Calculated properties

[LAK on r2SCAN geometries] 1.56 at.% Al-substituted Si (Fd-3m, impurity density 7.7×10²⁰ cm⁻³), neutral dopants arranged periodically, fixed undoped r2SCAN cell, without spin-orbit interaction (remark: not checked against measurements): rigid-band EV − EF of the undoped host at the same hole density = 0.254 eV, D(EF) for rigid bands of the pure host at matched hole density = 4.8e+21 per eV per cm³